{"compound": "titanium platinum sulfide (TiPtS₄)", "space_group": "P3m1", "method": "MACE-MPA-0+D3(BJ) (machine-learned potential)", "remark": "without LO-TO splitting", "highest zone-center phonon frequency [cm⁻¹]": 369}